First-principles data

rev-vdW-DF2 gives the V(Pt)^{0} defect in orthorhombic Pt2RhB (Pmmn, no. 59) (pure-element reservoirs, 32-atom supercell) (remark: doubtful: it includes the strain energy of another functional's geometry) a formation energy E_f of 1.36 eV.
r²SCAN gives Y substituting for Sc in ScCu5Sn2 (P4/mmm) (1 in 4) a density of states within about 0.4 eV of the Fermi energy of 0.314 states/eV per atom.
GGA-PBEsol predicts that the Br(I) defect in a sheet of cadmium diiodide (on 1 of 24 sublattice sites) has an ionisation energy of 6.29 eV.
r2SCAN+rVV10 predicts that trigonal Co2RuMo3Si3(11-20) surface (P3m1, no. 156) (slab thickness = 5.9 Å) (remark: doubtful: it includes the strain energy of another functional's geometry) has an E_surf of 2.58 J/m2.
r²SCAN gives rhombohedral In4Co (R-3m, no. 166) a unit-cell edge length a of 6.984 Å and a lattice parameter c of 8.632 Å.
HSE predicts that a (100)-cut slab of Ag3Au8 (film thickness ~13 Å, {510}-oriented with respect to the parent cubic axes, Pt in place of the outermost Au) has a density of states within about 0.2 eV of the Fermi energy of 0.252 states/eV per atom.
r2SCAN+D3(BJ) gives the Ge(N) defect in monoclinic CuH6N2Br (C2/c, no. 15) (on 1 of 12 sublattice sites) (remark: doubtful) a net spin magnetic moment per cell of 1 Bohr magnetons.
GGA-PBEsol gives MgLaPt (P4/nmm) an incompressibility of 78 GPa.